Within DFT-r2SCAN, Sb_Ti in a-Ru$_{50}$Ti$_{50}$ (site-averaged) (remark: a learned potential made the glass) is found to have a Bader charge of Sb of -0.18 e, a volume enclosed by the zero-flux surfaces around Sb of 19.0 Å^3, a local magnetic moment of Sb of 0 Bohr magnetons and a distance between Sb and the closest atom of 2.61 Å.

A $\mathrm{Sc_{Ga}}$ center in GaSb (gallium antimonide) (charge state 0) was studied in DFT-r2SCAN, where its mean Bader charge per atom for 4 Sb atoms lying 2.8 Å from the defect center equals -0.65 e, its mean Bader charge per atom for 11 Ga atoms lying 4.4 Å from the defect center equals 0.32 e and its net Bader charge of one antimony atom located 5.1 Å from the centre of the defect equals -0.31 e.

A $\mathrm{Sb_{N}}$ center in Ti$_{2}$AlN [P6$_{3}$/mmc] was studied in DFT-r2SCAN, where its Bader charge on Sb equals -1.15 e, its magnetic moment on the Sb atom equals 0 Bohr magnetons, its relaxation volume equals 28.8 Å^3, its closest Sb-Ti contact equals 2.41 Å and its closest Sb-N contact equals 3.04 Å.

A $\mathrm{Sb_{Al}}$ center in Ru$_{2}$Al$_{3}$ [I4/mmm] (energetically preferred site among the inequivalent ones) was studied in DFT-r2SCAN, where its Bader charge on Sb equals 0.32 e, its magnetic moment on the Sb atom equals 0 Bohr magnetons, its relaxation volume equals 6.2 Å^3, its closest Sb-Ru contact equals 2.66 Å and its closest Sb-Al contact equals 2.86 Å.